Calculated properties

| compound | symmetry | method | lowest optical phonon at the zone centre (negative if imaginary) [cm⁻¹] |
|---|---|---|---|
| C6H6Se4 | P2_1 | rVV10 | 28.34 |
| Bi4Ag2Au | C2/m | PET-OMAD-S (machine-learned potential) | 36.87 |
| CoCu3 | Cmmm | r²SCAN | 115.0 |
| SnCo2Mg | P4/mmm | GGA-PBEsol | 138.3 |
| Pd3Cu5Ni | Imm2 | SevenNet-0 (machine-learned potential) | 94.73 |
| Ni3Co | Pmmn | EAM (force field) | 134.5 |
| ScBa2C4 | I4/mmm | SevenNet-l3i5 (machine-learned potential) | -156.4 |
| BiKSe2 | P4/mbm | GGA-PBEsol | -63.28 |
| Al2InScO6 | P-3m1 | SevenNet-l3i5+D3(BJ) (machine-learned potential) | 110.0 |
| AlIn3P2Sb2 | Pm | SevenNet-l3i5 (machine-learned potential) | 24.83 |
| NiPdFe | I4mm | EAM (force field) | 139.1 |
| Pb2Cd2S3Se | R3m | MACE-MPA-0+D3(BJ) (machine-learned potential) | 38.41 |
| Cu3Fe2Ge | P6_3/mmc | SevenNet-0 (machine-learned potential) | -69.58 |
| Al3Ag3Zr2Sc | Amm2 | PET-MAD-S 1.6 (machine-learned potential) | 102.5 |
| AgSrBaSb | F-43m | AM05 | 65.92 |
| InBNP | C2/m | rev-vdW-DF2 | 57.31 |